First-principles data

wurtzite-stannite copper cadmium tin sulphide; r²SCAN; mean Bader basin volume V_Bader of Cu 14.2 Å3; mean Bader basin volume V_Bader of Cd 19.8 Å3; mean Bader basin volume V_Bader of Sn 18.9 Å3; mean Bader basin volume V_Bader of S 25.6 Å3